First-principles data

PBEsol gives Ca3AsPO8 (space group R3m) (+3% uniaxial strain along [11-20], other dimensions held) a mean distance to the closest neighbouring atom of 1.779 angstrom, a shortest O–neighbor distance in the first coordination shell of 1.542 angstrom and a maximum first-shell O–neighbour separation r_max of 1.712 angstrom.
PBE predicts that TiVO4 (space group Cmmm) has a maximum first-shell Ti–neighbour separation r_max of 2.021 angstrom.
MACE-MPA-0 (machine-learned potential) predicts that CaHf2O5 (space group Cmcm) (ε_biax = -1.5% in the (001) plane) has a volume of 14.6 Å³/atom.
BLYP gives Ta2NbGe6 (space group C222) (remark: doubtful: it includes the strain energy of another functional's geometry) a heat of formation of 0.10 eV per atom.
GFN1-xTB (tight binding) predicts that wurtzite InP has a Hill-averaged shear modulus G_H of 25.39 GPa, a Young's modulus (Voigt–Reuss–Hill average) of 67.71 GPa, an elastic tensor component C11 of 103.2 GPa, an elastic tensor component C12 of 52.20 GPa, an elastic tensor component C13 of 43.24 GPa and an elastic tensor component C33 of 126.8 GPa. Measurements on InP (F-43m) find a shear modulus of 33 GPa. Measurements on InP (zincblende, F-43m) find a Young's modulus of 92 GPa (single crystal, 300 K, any direction within (111) plane, derived from measured elastic constants, ultrasound velocity).
LDA gives PbCdTe2 (space group P3m1) a unit cell dimension a of 4.502 angstrom, a c of 8.580 angstrom, a density of 6.338 g/cm^3, a mean distance to the closest neighbouring atom of 2.833 angstrom, a shortest Te–neighbor distance in the first coordination shell of 2.749 angstrom and a maximum first-shell Te–neighbour separation r_max of 3.015 angstrom.
r2SCAN gives BaSnZr2O6 (space group Pmm2) (ε_biax = -1% in the (001) plane) (remark: doubtful) a m_h* (harmonic average over directions) of 2.232 m₀.
RPBE gives SrAl2HfO6 (space group R32) (at 1.5 GPa) a computed smallest valence-to-conduction band gap at the same k-point of 3.699 eV.
PBE+U predicts that Cd3Cr2O7 (space group Cmcm) has a magnetization M of 0.00 μ_B/atom.
MACE-MPA-0 (machine-learned potential) gives fcc Fe (remark: not the ground state) a Hill-averaged shear modulus G_H of 75.54 GPa, a Young's modulus (Voigt–Reuss–Hill average) of 162.1 GPa, an elastic tensor component C11 of 113.5 GPa, an elastic tensor component C12 of 38.09 GPa, an elastic tensor component C44 of 119.9 GPa and a Poisson's ratio (Voigt–Reuss–Hill average) of 0.073. Experiment gives Fe (Fm-3m) a Young's modulus of 120 GPa (austenite (fcc), 1185 K, dynamic technique), a C11 of 154 GPa (γ (fcc), single crystal, 1428 K, adiabatic, approximate), a C12 of 122 GPa (fcc, 1428 K) and a C44 of 77 GPa (fcc, 1428 K). Experiment gives Fe (Im-3m) a shear modulus of 80 GPa (average value for common material). Experiment gives Fe (α, Im-3m) a Poisson's ratio of 0.28 (293 K).
revTPSS gives YLaAl2O6 (space group P-3m1) a m_h* (harmonic average over directions) of 1.637 m₀.
PET-OMat-S (machine-learned potential) predicts that Mn3Pt (space group Pm-3m) (remark: not the ground state) has an isotropic aggregate V_P of 5.313 km s⁻¹, a transverse wave speed c_T in a polycrystalline solid of 2.747 km s⁻¹ and a Debye characteristic temperature from elastic data of 388.5 K.